Calculated properties

We ran DFT (PBEsol) on AgCu₂SbTe₄ (#121) (-1.5% biaxial strain in the (110) plane) and found that its lowest optical phonon frequency at Γ (imaginary shown as negative) is 34.98 cm⁻¹.
When NiCu2 (P-62m) is calculated with MACE-MPA-0 (machine-learned potential), the average volume per atom is 11.6 Å^3/atom.
When Ta₃W₆NbNi₂ (#71) is calculated with PET-OMat-S (machine-learned potential), the compression modulus is 233 GPa.
We ran rVV10 on IO2F (Cc) (+3% biaxial strain in the (010) plane) and found that its length of lattice vector a is 8.733 angstrom, its unit cell dimension b is 5.376 angstrom, its c-axis lattice parameter is 5.985 angstrom, its crystallographic density Dx is 4.474 g/cm3, its mean nearest-neighbour (NN) spacing is 1.881 angstrom and its shortest center-to-vertex distance in the O coordination polyhedron is 1.789 angstrom.
We ran DFT (PBEsol) on Rb₂ThPbSeS₃ (#6) and found that its ΔEf is -1.39 eV atom⁻¹.
We ran DFT (PBEsol) on TaReSi (#189) and found that its ΔEf is -0.51 eV atom⁻¹.
When YGa₂Cu₃O₆ (#12) is calculated with DFT (PBEsol) (remark: doubtful: it relaxed to a cell whose proportions differ from the given one's by over 8%), the compression modulus is 148 GPa.
We ran DFT-LDA on Zn2SiGeSe6 (R3) and found that its calculated Eg is 0.21 eV.